Calculated properties

## CH3NCH* → CH3N* + CH* on the Si-terminated HfSi(210) surface (b < c < a)
r2SCAN+rVV10//rev-vdW-DF2 results
remark: not checked against measurements
reaction energy at infinite separation of the adsorbed species: -1.05 eV

## B-tantalum pentoxide, magnesium substitutional on tantalum (Mg_Ta)
HSE06 hybrid DFT results
remark: this charge state isn't settled
closest magnesium–oxygen distance, charge state +1: 2.00 Å
displacement of Mg from the lattice site in charge state +1: 0.31 Å
closest magnesium–oxygen distance, charge state 0: 2.00 Å
displacement of Mg from the lattice site in charge state 0: 0.38 Å
closest magnesium–oxygen distance, charge state -3: 1.96 Å
displacement of Mg from the lattice site in charge state -3: 0.07 Å

## O vacancy with added N near the interface of monoclinic HfO2(001) on amorphous SiO2, 0.2 Å into the monoclinic HfO2 from interface 1
HSE06 hybrid DFT results
remark: one site in one model; a metastable level; includes a wider rearrangement of the stack; this method missed its lab check
trap energy above the monoclinic HfO2 valence band, +1/0 transition: 3.02 eV

## gaseous GaMe2(OH), name: hydroxodimethylgallium
ωB97M-V without VV10//ωB97X-D3(BJ) results
remark: not checked against measurements
isotropic static electronic polarizability: 8.72 Å^3

## a stack of Al2O3 on Ga-terminated GaAs(001), interface 1, the upper cation-terminated (001) face of GaAs against Al2O3
HISS results
remark: one small model of the interface; the same calculation in HSE06 missed its lab check
valence band edge of GaAs relative to that of amorphous Al2O3: 3.27 eV
conduction-band discontinuity ΔE_c, amorphous Al2O3 minus GaAs: 1.62 eV

## benzotriazole adsorbed on bare Rh(111), coverage 1.01 per nm², intact
rev-vdW-DF2 results
min. d(N–Rh), adsorbate N to surface Rh: 2.06 Å

## amorphous oxide with a metal composition of In:Ga:Zn = 3:1:1, O atom (bonded to 2 In, 1 Ga and 1 Zn; 3.21 Å from the defect) at an O vacancy holding one H (charge +1; as H on metal; the missing O was bonded to 2 In and 2 Zn; nearest metals Zn at 1.8 Å, In at 2.2 Å, Zn at 2.6 Å, In at 3.1 Å and Ga at 3.1 Å)
HSE06 on r2SCAN geometries results
remark: such values missed their lab check; a learned potential made the glass
¹⁷O quadrupolar coupling constant C_Q: 3.08 MHz

## clean Ru(0001), tetrakis(dimethylamido)hafnium adsorbed on a full inhibitor layer of HCOOH (bound by HCOOH → CHO2* + ½ H2; 7.6 per nm²), less one molecule per cell,, 1.57 nm² cell
optB88-vdW//r2SCAN+rVV10 results
remark: not checked against measurements
molecular adsorption energy (negative if bound): -1.09 eV

## Si3Ge (P-4m2) with C on 3.12% of the Ge sites (3.8×10²⁰ cm⁻³), ordered alloy, periodic array of neutral dopants, at the undoped r2SCAN lattice, no spin-orbit coupling
TASK on r2SCAN geometries results
remark: not checked against measurements
zone-folding-corrected conduction-band group velocity relative to the undoped band's, at the Fermi level that one electron per dopant would give: 0.98
retained spectral weight (unfolded conduction band, at the level for 1 electron/dopant): 92 %
relative C weight in conduction-band states at the one-electron-per-dopant filling level: 2.4 %
contribution of the replaced host atom to the conduction band before doping, at the Fermi level for one electron per dopant: 1.3 %

## beta-silicon nitride, interstitial rhodium atom (Rh_i), in its lowest form at each charge
DD-r2SCAN results
remark: not checked against measurements
charge-state -1 relaxation volume, Fermi level pinned to the valence band edge: 2.6 Å^3
relaxation volume of the defect with charge -1, electron chemical potential at the CBM: 0.4 Å^3
∂E^f/∂ε_biax, (001) plane, tensile ε > 0, q = -1, E_F = VBM: 38 meV/%
strain derivative of the defect formation energy for uniaxial stress along [100] (tensile strain positive), charge state -1, E_F at the VBM, minimum over defect orientations: -5 meV/%
upper limit over orientations of the formation energy vs. tensile strain slope, uniaxial stress along [100], charge -1, Fermi energy at the valence band edge: 25 meV/%

## gas-phase dissociative electron attachment e⁻ + GeH3(NMe2) → GeH2(NMe2)⁻ + H
CCSD(T)//ωB97X-D3(BJ) results
remark: not checked against measurements
thermochemical reaction threshold ΔE(0 K): 1.85 eV

## NiSi (Pnma), Pt migration by the interstitial mechanism, axes b < a < c
r2SCAN meta-GGA results
q_Bader(Pt) at the transition state: -1.62 e
magnetic moment of Pt at the transition state: 0.0 Bohr magnetons
transition-state relaxation volume: 24.1 Å^3
shortest Pt-Si interatomic distance at the saddle point: 2.21 Å
shortest Pt-Ni interatomic distance at the saddle point: 2.53 Å

## an N dangling bond (backed by two Si) near the interface of SiO2 on Si3N4 (model 2), 1.2 Å into the amorphous Si3N4 from interface 2
TASK results
remark: one site in one model; one charge is only metastable; the glass itself may hold the carrier; the same calculation in HSE06 missed its lab check
Fermi level above the amorphous Si3N4 VBM at which charge states +1 and 0 have equal formation energy: -0.56 eV

## interstitial O in amorphous InGaZnO4 (cooled at 3 K/ps), at a site where it rests at charge 0 as a peroxide ion, with O bonded to Ga at 2.06 Å, In at 2.37 Å, In at 2.44 Å, and O bonded to Ga at 1.86 Å, In at 2.44 Å
r2SCAN meta-GGA results
remark: a learned potential made the glass; not checked against measurements, and a related check on crystals missed; a single hole may be bound too weakly; one site in one model; includes a lasting rearrangement of the glass
(0/1-) level's depth below the conduction band minimum: 0.38 eV
(0/1-) level relative to the valence band maximum: 1.06 eV

## metathesis reaction AlCl3(g) + SiH3N(CH3)2(g) → Al(N(CH3)2)Cl2(g) + SiH3Cl(g)
collision-limit rate theory on r2SCAN-D4//ωB97X-D3(BJ) results
remark: not checked against measurements; no saddle was found, and the real rate may be far lower; the pair may be trapped as a complex
common logarithm of an upper bound on the second-order rate coefficient in cm³ molecule⁻¹ s⁻¹ at 100 °C in the infinite-pressure limit: -11.5
common logarithm of an upper bound on the second-order rate coefficient in cm³ molecule⁻¹ s⁻¹ at 200 °C in the infinite-pressure limit: -11.1
common logarithm of an upper bound on the second-order rate coefficient in cm³ molecule⁻¹ s⁻¹ at 300 °C in the infinite-pressure limit: -10.9
common logarithm of an upper bound on the second-order rate coefficient in cm³ molecule⁻¹ s⁻¹ at 400 °C in the infinite-pressure limit: -10.8

## amorphous In-Ga-Zn oxide (In:Ga:Zn = 1:1:2), O atom (bonded to 2 Ga and 1 Zn; 2.88 Å from the defect) at interstitial H (charge -1; as a hydroxyl; nearest metals Zn at 2.4 Å, Zn at 2.5 Å, Zn at 2.6 Å, In at 2.8 Å and Zn at 3.1 Å)
LAK on r2SCAN geometries results
remark: such values missed their lab check; a learned potential made the glass; it may ionize in a larger cell; metals trap two of the electrons, and in HSE06 such forms are almost never as stable as charge +1
¹⁷O quadrupolar coupling constant C_Q: 4.16 MHz